Computed values

With DFT-HSE06, we obtain for NiTaSi (space group F-43m, no. 216) (-1% (001) biaxial strain) a density of states within about 0.2 eV of the Fermi level of 0.491 states/eV per atom, a mean Fermi velocity of 5.258 10⁵ m/s, an energy relative to the unstrained cell of 2.450 meV/atom and a mean in-plane stress, positive in tension of -2.931 GPa.

With DFT-HSE06, we obtain for GaAl2NiSr2 (space group P-6m2, no. 187) a density of states within about 0.2 eV of the Fermi level of 0.714 states/eV per atom.